Simulation summary

formula; space group; case; theory; lowest optical phonon frequency at Γ (imaginary shown as negative) [cm^-1]
alpha′-gallium sesquisulfide; #9; -0.5% uniaxial strain along [010]; PET-OMat-S (machine-learned potential); 75.56
LaZnGa; #46; -; MACE-MPA-0 (machine-learned potential); 47.49